Simulation summary

Within harmonic transition-state theory on optB88-vdW//rev-vdW-DF2, the reaction HCOOH* → COOH* + H* on Rh(111) precovered with 6.0 Cl per nm² (1.01 nm² cell) (remark: the same calculation in rev-vdW-DF2 missed its lab check on clean surfaces' barriers) is found to have a log10 of the forward rate constant in s⁻¹ at 200 °C of 6.7, a log10 of the forward rate constant in s⁻¹ at 300 °C of 7.6, a log10 of the forward rate constant in s⁻¹ at 400 °C of 8.3 and a 300 °C reverse rate constant per site at unit coverages, log10(k/s⁻¹) of 5.7.
Within harmonic transition-state theory on r²SCAN+rVV10//rev-vdW-DF2, the reaction Ru(tmm)(CO)* → Ru(tmm)* + CO* on Ru(10-15) (tmm: trimethylenemethane) (remark: the same calculation in rev-vdW-DF2 missed its lab check on barriers) is found to have a log10 of the forward rate constant in s⁻¹ at 200 °C of 10.5, a log10 of the forward rate constant in s⁻¹ at 300 °C of 10.9, a log10 of the forward rate constant in s⁻¹ at 400 °C of 11.3 and a 300 °C reverse rate constant per site at unit coverages, log10(k/s⁻¹) of 10.1.
*CH₃N(CH₃)CHCN(CH₃)CH₃ + *O → *CH₃N(CH₂)CHCN(CH₃)CH₃ + *OH on Co(0001) was studied in harmonic transition-state theory on r²SCAN+rVV10//rev-vdW-DF2 (remark: the same calculation in rev-vdW-DF2 missed its lab check on barriers), where its log10(kf/s⁻¹) at 200 °C, per site at unit coverages equals 1.8, its log10(kf/s⁻¹) at 300 °C, per site at unit coverages equals 3.7, its log10(kf/s⁻¹) at 400 °C, per site at unit coverages equals 5.1 and its 300 °C reverse rate constant per site at unit coverages, log10(k/s⁻¹) equals 2.9.
Within harmonic transition-state theory on rev-vdW-DF2, (CH₃)₂NNH₂(ads) → CH₃N(CH₃)NH(ads) + H(ads) on ε-TaN(101̄1) (N termination) (remark: this method missed its lab check on barriers) is found to have a log10 of the forward rate constant in s⁻¹ at 200 °C of 9.9, a log10 of the forward rate constant in s⁻¹ at 300 °C of 10.5, a log10 of the forward rate constant in s⁻¹ at 400 °C of 10.8, a 300 °C reverse rate constant per site at unit coverages, log10(k/s⁻¹) of -2.8 and a log10 of the reactive sticking coefficient at 300 °C of 0.0.